## CuC$_{2}$N$_{3}$ (#63), -1% [001] uniaxial strain
rev-vdW-DF2 results
m$_{e}$*: 0.39 m_e

## Ga2AlP3 (Cm), +1% biaxial strain in the (010) plane
mBJ results
m$_{e}$*: 0.33 m_e

## M'-type YTaO$_{4}$, [010]–[001] shear strain: +3.6%
hybrid DFT (HSE06) results
m$_{e}$*: 1.66 m_e

## Cs$_{3}$Au$_{2}$I (#123)
DFT (r2SCAN) results
m$_{e}$*: 0.39 m_e

## SrYAgSe$_{3}$ (#63), +1% (100) biaxial strain
DFT-PBEsol results
m$_{e}$*: 0.71 m_e

## BaSrGa$_{4}$O$_{8}$ (#1)
DFT (LDA) results
m$_{e}$*: 0.35 m_e

## Cl (#61), under 2 GPa
HSE06+D3 results
m$_{e}$*: 2.54 m_e

## C$_{20}$H$_{17}$ClN$_{2}$O$_{4}$ (#1), under 3 GPa
DFT (LDA) results
m$_{e}$*: 5.20 m_e

## Ca$_{3}$Sc$_{3}$Sn$_{2}$TaO$_{14}$ (#150)
DFT-PBEsol results
m$_{e}$*: 0.55 m_e

## Zr$_{2}$TiS$_{6}$ (#162)
PBEsol+SOC results
remark: doubtful
m$_{e}$*: 0.63 m_e

## ScO$_{2}$ (#12), -2.4% (001) biaxial strain
DFT (r2SCAN) results
m$_{e}$*: 1.46 m_e

## BaLaO$_{6}$I (#149), constrained to the BaLuO$_{6}$I lattice
DFT-PBEsol results
m$_{e}$*: 0.64 m_e

## MgAuF$_{5}$ (#2)
DFT (r2SCAN) results
remark: doubtful
m$_{e}$*: 3.80 m_e

## ThRhAs (#216), constrained to the ThRhSb lattice
r2SCAN+SOC results
remark: doubtful: the gap is so narrow that the bands may be inverted
m$_{e}$*: 0.06 m_e

## MgZn$_{3}$Hg$_{2}$S$_{2}$Se$_{4}$ (#8)
DFT (r2SCAN) results
m$_{e}$*: 0.12 m_e

## C$_{16}$H$_{10}$ZnN$_{4}$S$_{4}$ (#5), +1% (010) biaxial strain
HSE06+D3(BJ) results
remark: doubtful: the result may have an error that comes from the set-up or the analysis
m$_{e}$*: 2.73 m_e

## cubic YOH (#216)
DFT (r2SCAN) results
m$_{e}$*: 0.65 m_e

## Zn$_{6}$SnSSe$_{6}$ (#160)
DFT (r2SCAN) results
m$_{e}$*: 0.17 m_e

## Ag$_{6}$AsPS$_{6}$ (#146), under 0.5 GPa
DFT-PBEsol results
m$_{e}$*: 0.45 m_e

## Cs$_{4}$Ca$_{2}$Cl$_{4}$IBr$_{3}$ (#38), +1% [010] uniaxial strain
DFT-PBEsol results
m$_{e}$*: 0.36 m_e

## C$_{3}$H$_{3}$BrN$_{2}$Se$_{3}$ (#11)
r2SCAN+D3(BJ) results
remark: doubtful
m$_{e}$*: 2.32 m_e

## AgCd2GaS4 (Pmn21), -3.6% uniaxial strain along [001], other dimensions held
PBEsol+D3(BJ) results
m$_{e}$*: 0.14 m_e

## Sc$_{3}$Ga$_{2}$N$_{5}$ (#119)
r2SCAN+rVV10 results
m$_{e}$*: 0.83 m_e

## Rn (#194)
r2SCAN+rVV10 results
m$_{e}$*: 0.30 m_e

## CB$_{4}$Cl$_{6}$O (#160), [11$\bar{2}$0]–[0001] shear strain: +3%
r2SCAN+D3(BJ) results
remark: doubtful: two programs disagree under rVV10
m$_{e}$*: 2.30 m_e

## Pb$_{2}$CdS$_{2}$Se (#44)
optB86b-vdW results
m$_{e}$*: 0.18 m_e

## Al$_{5}$Ga$_{3}$N$_{8}$ (#21)
mBJ results
m$_{e}$*: 0.38 m_e

## fluorite CaF$_{2}$, -1.5% (110) biaxial strain
DFT (r2SCAN) results
m$_{e}$*: 0.56 m_e

## YZrNO$_{2}$ (#24), under 8 GPa
DFT (r2SCAN) results
m$_{e}$*: 0.57 m_e

## CdTe (P42/mnm), +2.25% shear strain between [001] and [110]
DFT (r2SCAN) results
m$_{e}$*: 0.10 m_e
measured: unstrained CdTe (F-43m): electron mass 0.0963 m_e (polaron mass, at resonance energy 1.28 meV, cyclotron resonance)

## ilmenite-type CaSnO$_{3}$, -3% (0001) biaxial strain
DFT (r2SCAN) results
m$_{e}$*: 0.40 m_e

## Li$_{4}$HfS$_{4}$ (#121)
DFT (LDA) results
m$_{e}$*: 0.65 m_e